First-principles data

the gas-phase dissociative ionization e⁻ + tBuNHNH2 → (CH3)3CNNH2⁺ + H + 2 e⁻, parent molecule: tert-butylhydrazine; PBE0-D3(BJ)//ωB97X-D3(BJ); 0 K thermochemical threshold energy 9.80 eV
the gas-phase dissociative ionization e⁻ + Ti(MeCp)F3 → TiF3⁺ + MeCp + 2 e⁻; ωB97M-V//ωB97X-D3(BJ) (remark: not checked against measurements); 0 K thermochemical threshold energy 12.47 eV